Q: What does r2SCAN meta-GGA give for MnAlCr4S8 in F-43m?
A: The bulk modulus B_0 is 88 GPa.

Task: estimate the r2SCAN meta-GGA result for Pd14AuIn in Amm2.
Answer: μ_0M 0.17 T and spin polarization at the Fermi level -65 %

Task: estimate the HSE06 hybrid DFT result for SnGe2Br6 in P-3m1.
Answer: calculated minimum direct band gap 2.62 eV, calculated band gap including spin-orbit coupling 2.56 eV and calculated lowest direct bandgap including spin-orbit interaction 2.57 eV

Q: What does r2SCAN+rVV10 give for cinnabar-type mercury telluride?
A: The n(Hg 5d) per atom summed over filled states is 9.9, the DOS-weighted average of E − E_VBM over occupied Hg 5d states is -7.08 eV, the n(Te 5s) per atom summed over filled states is 1.9, the DOS-weighted average of E − E_VBM over occupied Te 5s states is -11.26 eV, the n(Te 5p) per atom summed over filled states is 4.8 and the DOS-weighted average of E − E_VBM over occupied Te 5p states is -2.50 eV.